* indium monoarsenide (F-43m, no. 216), compression ∥ [111], all other σ_ij = 0: RPBE σ_true (compression positive) at compressive strain ε = 12% 8.70 GPa, σ_true (compression positive) at compressive strain ε = 14% 9.57 GPa, σ_true (compression positive) at compressive strain ε = 16% 10.6 GPa, σ_true (compression positive) at compressive strain ε = 18% 11.4 GPa